First-principles data

r2SCAN+rVV10 gives AgZn6InTe8 (P-42m) a shear modulus of 21 GPa and a Young's modulus of 56 GPa.
r2SCAN meta-GGA gives the (01-18) surface of In2Ti5N3 (R-3m) a surface energy of 1.7 J/m2.
r2SCAN meta-GGA predicts that Cu2SiSe3 (Imm2, No. 44) has a volume of 21 Å³/atom.
HSE06 hybrid DFT predicts that La2TiO5 (Cmcm, No. 63) has a calculated least direct gap of 4.85 eV, a calculated band gap with spin-orbit coupling of 4.78 eV, a density of 5.32 g/cm³ and an energy above competing phases of 26 meV/atom. When La2TiO5 (Pnma) is measured, the density is 5500 kg/m³.
r2SCAN meta-GGA predicts that an Y2Co3Al9(1 0 0) slab (Cmcm, No. 63) (non-spin-polarized) has a surface energy of 1.8 J/m2.
r2SCAN+rVV10 gives ScIn3S6 (R-3, No. 148) a shear modulus of 31 GPa and a Young's modulus of 82 GPa.
r2SCAN meta-GGA gives TiV3 (Immm) a shear modulus of 52 GPa and a Young's modulus of 136 GPa.
HSE06 hybrid DFT predicts that Ca2SeS (P-4m2, No. 115) has a calculated least direct gap of 4.10 eV.
HSE06 hybrid DFT gives La24Al7TiO48 (Cm) (remark: the magnetic order is undecided) a largest atomic moment of 0.60 μB and a magnetisation of 0.01 T.
r2SCAN+rVV10 gives the (221) surface of ScNi (Pm-3m) (no spin) a work function of 3.5 eV.
r2SCAN with spin-orbit coupling, ΔSCF scaled to measurement gives La2Ga4O9 (Pbam) an energy of Bi³⁺'s A band in absorption of 4.019 eV.
r2SCAN+rVV10, against HSE06's band edges predicts that the Fe_Sc defect in Ba3ScBi3 (Cmce, No. 64) has a defect's donor level, below the conduction-band bottom of 1.20 eV, a defect's acceptor level, above the valence-band top of 0.53 eV, a defect's deepest level, from the nearer band edge of 0.53 eV, a peak of the defect's emission of 0.48 eV and a defect's classical barrier to capture of 0.24 eV.